Calculated properties

According to r2SCAN, Hf11Ga10 (I4/mmm) has a mean interband contribution to Im ε between 800 and 2500 nm of 38.2, a mean absorption cross section per unit volume of a small sphere in water at wavelengths from 700 to 1350 nm of 4.2 μm² per μm³ and a mean absorption cross section per unit volume of a small sphere in water at wavelengths from 400 to 700 nm of 14.6 μm² per μm³.
At the r2SCAN level, La5Sn2Bi2 (Cmce) shows a mean interband contribution to Im ε between 800 and 2500 nm of 16.4, a mean absorption cross section per unit volume of a small sphere in water at wavelengths from 700 to 1350 nm of 5.88 μm² per μm³ and a mean absorption cross section per unit volume of a small sphere in water at wavelengths from 400 to 700 nm of 13.7 μm² per μm³.
At the r2SCAN+rVV10 level, Ti2NbBi (P4/mmm) shows a mean interband contribution to Im ε between 800 and 2500 nm of 34.4, a mean absorption cross section per unit volume of a small sphere in water at wavelengths from 700 to 1350 nm of 4.0 μm² per μm³ and a mean absorption cross section per unit volume of a small sphere in water at wavelengths from 400 to 700 nm of 11.3 μm² per μm³.
According to r2SCAN, Pd5In2 (Ibam) has a mean interband contribution to Im ε between 800 and 2500 nm of 29.0, a mean absorption cross section per unit volume of a small sphere in water at wavelengths from 700 to 1350 nm of 5.2 μm² per μm³ and a mean absorption cross section per unit volume of a small sphere in water at wavelengths from 400 to 700 nm of 20.8 μm² per μm³.